DFT results

PBEsol+DMFT run on CoFe3Si4 [R3], +2.4% (0001) biaxial strain finished: largest lasting moment of a d shell in the paramagnet = 0.462 μB, largest instantaneous moment of a d shell = 1.669 μB, mass enhancement of the quasiparticles = 1.611